Simulation summary

When Sc6SnS3 in P21/m, no. 11 is calculated with r2SCAN, the enthalpy of formation is -1.4 eV/atom.
When Na3PdO4 in P2/c, no. 13 is calculated with r2SCAN, the calculated bandgap energy is 0.0 eV.
We ran HSE06 on Pd2AuBr6 in C2/m and found that its magnitude of the largest Au magnetic moment within atomic spheres is 0.36 Bohr magnetons.
When CaRh2In2 in P4/mbm, no. 127 is calculated with r2SCAN, the enthalpy of formation is -0.6 eV/atom.